{"formula": "α-cristobalite SiO2 (101) slab, NH2 coverage 4.9 nm⁻²", "case": "etch step (*O)3Si(NH2) + HF(g) + HF(g) → (*O)2SiF(NH2) + *OH + HF(g) (HF breaking the Si-O back bond, with a second HF as the proton's relay), simulation cell of 1.63 nm²", "xc": "r2SCAN+rVV10", "remark": "not checked against measurements; the surface is metastable, as it has a lower form", "co-adsorption energy of the two reactant molecules (negative if bound) [eV]": -1.53, "energy of reaction for infinitely separated reactants and products [eV]": 0.34, "energy of reaction for the most favourable site examined, with reactants and products at infinite separation [eV]": -0.57, "reaction energy before product desorption (relative to isolated reactants) [eV]": -0.31}
{"formula": "β-Si3N4(0001) with 6.0 NH2 and 6.0 NH per nm²", "case": "reaction N-SiH2Cl* + NH3 + NH3 → N-SiH2(NH2)* + NH3·HCl (co-reactant's ligand exchange; following N-H* + SiH2Cl2 → N-SiH2Cl* + HCl; the grafted Si is bonded to one NH of the surface), 1.50 nm² cell", "xc": "ωB97M-V//r2SCAN+rVV10", "remark": "not checked against measurements", "co-adsorption energy of both molecules before reaction, negative if bound [eV]": -0.62, "energy of the adsorbed products relative to the separated reactants, before desorption [eV]": -0.47}